Computed values

Compound; Case; Theory; Shortest bond from adsorbate C to surface Ir [Å]; Longest Ir-C bond length within the adsorbate [Å]; Longest C-C bond length within the adsorbate [Å]; C-H bond length within the adsorbate [Å]
Ir(CH2CHCH2)3 adsorbed on Ir(111) precovered with 7.4 O per nm²; 1.61 nm² cell; rev-vdW-DF2; 2.18; 2.46; 1.47; 1.15